First-principles data

compound & case & functional & remark & Fermi contact term for ⁶⁹Ga [MHz] & Ga-69 dipolar hyperfine constant A$_{dip}$ (A∥ = A$_{iso}$ + 2A_dip) [MHz] \\
\hline
alpha-gallium nitride & Mg-Al pair (Mg$_{\mathrm{Ga}}$–Al$_{\mathrm{Ga}}$), charge 0, spin 1/2, about C1 symmetry, nucleus: Ga with 4 N at 1.91 to 1.96 Å, 5.0 Å from the atom with the most spin & r²SCAN on HSE06 geometries & may not be the lowest state of this charge; not fully relaxed; the cell is far too small for this state; the isotropic part lacks core polarization; in a test radical the isotropic part was over 25% off the all-electron value & -24.0 & 1.39 \\